Computed values

Q: What does a mean-field microkinetic model on rev-vdW-DF2 (worse than guessing on published processes) give for thermal ALD of TaSi2 on Si-terminated TaSi2(10-12) from TaI5, then SiH3Cl (doses: 10 Pa for 2 s then 100 Pa for 10 s, with 5 s purges) (remark: this model missed its lab check; growth from the precursor alone may be false; whether it grows is reversed if a metal atom can join or leave the film with one halogen; saturation is unsure, as dense layers rebuild the surface; etching; that may be false, as this functional puts deposition too far uphill; the amount may depend on the film's assumed reach)?
A: The net Si growth per cycle (300 °C) is -0.84 atoms/nm², the net Ta growth per cycle (300 °C) is -0.42 atoms/nm², the net Si growth per cycle (400 °C) is -10 atoms/nm² and the net Ta growth per cycle (400 °C) is -5.0 atoms/nm².